With HSE06@PBE, we obtain for the AsGaIn2P2 (010) surface in Imm2 (18.3 Å slab) a calculated direct gap E_g,dir of 1.605 eV.
With PET-OMat-S (machine-learned potential), we obtain for a neutral interstitial Li atom in PbSe (lead selenide) in I4/mmm (in-plane strain: +1% biaxial, plane: (001), cell size: 32 atoms, μ_Se at the Se-rich limit) a formation energy E_f of -0.7 eV.
With DFT (PBE), we obtain for the neutral Sc vacancy in ScAlO3 (scandium aluminate) in R3c (40-atom supercell) a mean outward relaxation of the nearest neighbours around the defect of 0.175 Å and a largest atomic shift in the host crystal of 0.219 Å.
With DFT (PBE), we obtain for the neutral C vacancy (site 2 of 4) in Al3C4O4V3 in Pm (28-atom supercell) a mean outward relaxation of the nearest neighbours around the defect of 0.093 Å and a largest atomic shift in the host crystal of 0.396 Å.